Computed values

an O vacancy with added F near the interface of SiO2 on the polar faces of 4H-SiC (0.9 Å into the amorphous SiO2 from interface 1, the Si face, (0001), of 4H-SiC against SiO2) was studied in HISS (remark: one site in one model; shallow levels aren't counted; the passivant doesn't stay bonded at the defect), where its thermodynamically stable charge state with E_F at the 4H-SiC valence band maximum equals 1 e and its q(E_F = E_C), 4H-SiC equals -1 e.